DFT results

compound & space group & functional & result \\
\hline
nickelskutterudite (NiAs₃) & Im3̄ & DFT-r2SCAN & nearest-neighbour Ni–As distance 2.39 Å \\
Li₃Cr₂(CO₃)₂(PO₄)₂ & P1 & r2SCAN+U & nearest-neighbour C–O distance 1.22 Å; nearest-neighbour P–O distance 1.52 Å; nearest-neighbour Cr–O distance 1.87 Å; nearest-neighbour Li–O distance 1.88 Å \\
Mn₃Ga₄ & C2/m & DFT-r2SCAN & volume per atom 15.2 Å3/atom \\
ordered LiHg₀.₅Zn₀.₅F₄ & C2/m & DFT-r2SCAN & partial DOS of Hg 5d states at EF per eV and Hg atom 0.49; partial DOS of Zn 3d states at EF per eV and Zn atom 0.42; partial DOS of F 2p states at EF per eV and F atom 0.25 \\
Cs₅Au₄I & P4/mmm & DFT-r2SCAN & formation energy from the elements -0.64 eV per atom \\
LaPdPtGe₂ & P4/nmm & DFT-r2SCAN & number of electrons in occupied 5d states per Pt atom 8.9; normalized first moment of the occupied Pt 5d projected density of states about EF -4.12 eV; number of electrons in occupied 4s states per Ge atom 1.4; normalized first moment of the occupied Ge 4s projected density of states about EF -9.00 eV; number of electrons in occupied 4p states per Ge atom 2.8; normalized first moment of the occupied Ge 4p projected density of states about EF -3.42 eV \\
Bi3NbO7 & P-1 & DFT-r2SCAN & K/μ 1.72; longitudinal sound velocity 4.21 km s⁻¹; vt 2.41 km s⁻¹; Debye sound velocity vD 2.68 km s⁻¹; Debye temperature 324 K; κL,min 0.83 W m-1 K-1 \\
K2Na3AuO4 & C2/m & DFT-HSE06 & computed bandgap energy 3.28 eV \\
Sc₈AsP₃Te₄ & R3̄m & DFT-r2SCAN & number of electrons in occupied 3d states per Sc atom 1.9; normalized first moment of the occupied Sc 3d projected density of states about EF -2.92 eV; number of electrons in occupied 4s states per As atom 1.6; normalized first moment of the occupied As 4s projected density of states about EF -11.52 eV; number of electrons in occupied 4p states per As atom 4.1; normalized first moment of the occupied As 4p projected density of states about EF -3.39 eV \\
SrAg₂MnCl₆ & R3̄ & r2SCAN+U+rVV10 & magnetization M 0.50 μB/atom \\
CrAm₂SbO₇ & Imma & r2SCAN+U & μ_0M_s 0.75 T \\
Sr2RuCu3Ge4 & P-4m2 & DFT-r2SCAN & electric field gradient Vzz at Sr -0.90 ×10²¹ V/m²; ηQ(Sr) 0.42; magnitude of the Sr quadrupole coupling constant 6.67 MHz; highest-frequency Sr NQR line 1.10 MHz; electric field gradient Vzz at Ru -4.20 ×10²¹ V/m²; ηQ(Ru) 0.00 \\
Sc2CrSi2 & C2/m & DFT-r2SCAN & smallest silicon–silicon separation d_min 2.39 Å; nearest-neighbour Cr–Si distance 2.41 Å; nearest-neighbour Sc–Si distance 2.77 Å \\
Pd₇AsP₂ & I4/mmm & DFT-r2SCAN & average Bader charge of Pd -0.02 e; average Bader charge of As 0.05 e; average Bader charge of P 0.05 e \\
CaScIO₆ & P3̄1c & DFT-r2SCAN & volume per atom 13.3 Å3/atom \\
(Cl₃)(AsF₆) & P2₁/c & r2SCAN+rVV10 & average Bader charge of As 3.26 e; average Bader charge of Cl 0.28 e; average Bader charge of F -0.68 e \\